Computed values

crystal & space group & method & remark & formation energy referenced to the Amm2 phases of VWB2 and VWC2 [meV per atom] \\
\hline
V2W2BC3 & Cm & PBEsol & doubtful: the cell and its end members may not have kept one structure & 326.7 \\